DFT results

| Formula | Case | Method | Remark | Result |
|---|---|---|---|---|
| amorphous SiO$_{2}$ (OH/Si = 1/6, modeled as Si$_{36}$O$_{75}$H$_{6}$) | reaction Si-OH + HBr → Si-Br + H2O of one molecule with one Si-OH bond, mean value for 3 representative bonds | rev-vdW-DF2 on r²SCAN+rVV10 geometries | barely checked against measurements; the glass is a bond-switching model; probably about 0.2 eV too low, to judge by coupled cluster on molecules; a higher saddle may lie on the way; at some sites it includes a lasting rearrangement of the glass; at some sites a higher saddle may lie on the way | E$_{TS}$ (vs. free gas + empty glass) 1.02 eV |
| amorphous InGaZnO_x (In/Ga/Zn molar ratio 1/1/2) | O atom (bonded to 1 In, 1 Ga and 1 Zn at 1.81 to 2.15 Å), sample 7, generated by quenching, no defect introduced | r2SCAN | such values missed their lab check; a learned potential made the glass | ¹⁷O quadrupolar coupling constant C_Q 4.44 MHz; electric-field-gradient (EFG) asymmetry η 0.49 |
| otherwise chlorine-covered germanium (001)-(2×1) surface | reaction SnCl4(g) → SnCl3* + Cl* (dissociative adsorption) at the two atoms of one dimer (bare Ge and bare Ge), 2.56 nm² supercell | transition-state theory on r²SCAN+rVV10 | this method missed its lab check on barriers | base-10 logarithm of the per-site rate (s⁻¹, per free site) of barrier crossing from the gas at 1 Torr and 500 °C 4.2; lg(k/s⁻¹), adsorbed state → TS, at 300 °C 11.0; lg(k/s⁻¹), adsorbed state → TS, at 400 °C 11.1; lg(k/s⁻¹), adsorbed state → TS, at 500 °C 11.3 |
| SiHI$_{2}$ adsorbed on (112)-oriented, Si-terminated tetragonal WSi$_{2}$ after prior adsorption of 6.4 Br atoms/nm² | supercell area of 1.24 nm² | optB88-vdW//rev-vdW-DF2 | the same calculation in rev-vdW-DF2 missed its lab check on clean surfaces; the surface itself rearranges; the layer rearranges into a higher form than its reference, and a lower one may exist; the layer has a lower arrangement that the search missed | formation energy w.r.t. HI(g) + SiH$_{4}$(g) + H$_{2}$(g) -1.67 eV |